DFT results

Within MS2, a 2D sheet of ZrPtS₂Se₂ (Pm) (2-layer-thick film) (remark: doubtful) is found to have a valence band maximum below the vacuum level of 5.4 eV.
AgO(101) (P4₂/mmc) (8.3 Å thick film) was studied in PBEsol, where its average nearest-neighbour interatomic distance equals 2.046 angstrom, its extent of the slab's atomic coordinates along the surface normal equals 6.568 angstrom and its shortest interatomic contact equals 2.004 angstrom.